Simulation summary

With LAK on r2SCAN geometries, we obtain for heavily Zn-doped InAlP2 (P-4m2) with 6.25% substitution on the In sublattice (6.8×10²⁰ cm⁻³) (ordered alloy, periodic array of neutral dopants, at the undoped r2SCAN lattice, no spin-orbit coupling) (remark: not checked against measurements) an energy of the conduction valley at 0.21 of the way from Γ to Z relative to the band edge (undoped host) of 0.137 eV, a change on doping in the energy of the conduction valley at 0.21 of the way from Γ to Z relative to the band edge of -0.012 eV, an energy of the conduction valley at R relative to the band edge (undoped host) of 0.323 eV and a change on doping in the energy of the conduction valley at R relative to the band edge of -0.017 eV.